P at the (10-12)[1-210] symmetric tilt grain boundary in hcp Ru, substituting for Ru, 1.46 solute atoms per nm² by PBEsol + Landauer transport (remark: the same calculation in r2SCAN missed its lab check on pure metals' clean boundaries; may not be converged) -> specific resistance added to the clean boundary's 0.003 fΩ m², specific resistance 0.547 fΩ m², mean electron reflection probability 48.7 %, Landauer conductance per area 0.8900 ×10¹⁵ S/m²
P solute at the Σ5 (210)[001] STGB in bcc Mo, occupying Mo lattice sites, 1.13 solutes per nm² by r²SCAN + Landauer transport (remark: this method missed its lab check on pure metals' clean boundaries; may not be converged) -> specific resistance added to the clean boundary's 0.010 fΩ m², specific resistance 0.956 fΩ m², mean electron reflection probability 53.7 %, Landauer conductance per area 0.5613 ×10¹⁵ S/m²
Sc at the Σ5 (310)[001] symmetric tilt grain boundary in fcc Cu, substituting for Cu, 1.24 solute atoms per nm² by r²SCAN + Landauer transport (remark: this method missed its lab check on pure metals' clean boundaries; may not be converged) -> specific resistance added to the clean boundary's 0.070 fΩ m², specific resistance 0.222 fΩ m², mean electron reflection probability 20.3 %, Landauer conductance per area 0.9127 ×10¹⁵ S/m²
W substituting for Al at the Σ5 (310)[001] symmetric tilt grain boundary in CsCl-type NiAl, 3.86 solute atoms per nm² by PBEsol + Landauer transport (remark: the same calculation in r2SCAN missed its lab check on pure metals' clean boundaries; the solute changed the boundary's structure; may not be converged) -> specific resistance added to the clean boundary's 0.352 fΩ m², specific resistance 0.908 fΩ m², mean electron reflection probability 47.7 %, Landauer conductance per area 0.5256 ×10¹⁵ S/m²
Si substituting for Al at the Σ3 (111)[11̄0] symmetric tilt grain boundary in CsCl-type RuAl, boundary loaded with 3.24 solute atoms per nm² by PBEsol + Landauer transport (remark: the same calculation in r2SCAN missed its lab check on pure metals' clean boundaries; the solute hardly binds there; the solute's site lies off the boundary plane; may not be converged) -> specific resistance added to the clean boundary's -0.080 fΩ m², specific resistance 1.42 fΩ m², mean electron reflection probability 66.2 %, Landauer conductance per area 0.4674 ×10¹⁵ S/m²